WC predicts that VMo2Co9 [P-3m1] (remark: doubtful: it includes the strain energy of another functional's geometry) has an energy of mixing from VCo3 and MoCo3 in the Pm-3m structure of -1.014 meV/atom.